Computed values

[optB88-vdW//r2SCAN+rVV10] wurtzite CoO(0001) with 5.7 bridging OH per nm² (a model of native cobalt oxide), reaction O-H* + MoO2Cl2 → O-MoO2Cl* + HCl at a full inhibitor layer of aniline (bound by aniline + OH* → C6H6N* + H2O; 3.6 per nm²), 1.40 nm² surface unit cell (remark: not checked against measurements; this method nearly closes the oxide's gap): transition-state energy (relative to the separated reactants) = -1.35 eV, activation barrier (from the adsorbed state) = 0.74 eV, shift of the transition-state energy by the inhibitor (inhibited less uninhibited surface, each at its best site) = 0.08 eV, reaction energy (from the separated reactants to the adsorbed products) = -1.84 eV, reaction energy (from the separated reactants to the separated products) = -1.33 eV
[ωB97M-V//r2SCAN+rVV10] amorphous MoO3 with a surface OH density of 4.1 per nm², a proxy for native molybdenum oxide, with the product of O-H* + MoOF4 → O-MoOF3* + HF in place, reaction MoOF3* + H2 → MoHOF2* + HF, 1.46 nm² surface unit cell (remark: not checked against measurements; from a constrained structure, not a true saddle; one patch of a glass that a learned potential made; the precursor's own reaction is doubtful): transition-state energy (relative to the separated reactants) = 1.46 eV
[r2SCAN+rVV10] Ru(0001) (clean surface), reaction Cu(hfac)2 → C10HCuF12O4* + H* (by C-H scission; Cu(hfac)2 = bis(hexafluoroacetylacetonato)copper) at a full inhibitor layer of (dimethylamino)trimethylsilane (bound by SiMe3(NMe2) → SiC5H14N* + ½ H2; 1.9 per nm²), 1.57 nm² surface unit cell (remark: not checked against measurements; an unconfirmed saddle; the inhibitors move aside, over an unknown barrier): transition-state energy (relative to the separated reactants) = -0.40 eV, shift of the transition-state energy by the inhibitor (inhibited less uninhibited surface, each at its best site) = 3.57 eV
[optB88-vdW//r2SCAN+rVV10] W native oxide, modeled as a-WO3 with 4.1 OH/nm², reaction MoCl5 → MoCl4* + Cl* at a full inhibitor layer of 3-hexyne (bound by hexyne + H* → C6H11*; 2.7 per nm²), less one molecule per cell,, 1.46 nm² surface unit cell (remark: not checked against measurements; one patch of a glass that a learned potential made): transition-state energy (relative to the separated reactants) = -0.19 eV, activation barrier (from the adsorbed state) = 0.86 eV, shift of the transition-state energy by the inhibitor (inhibited less uninhibited surface, each at its best site) = 0.63 eV, reaction energy (from the separated reactants to the adsorbed products) = -1.17 eV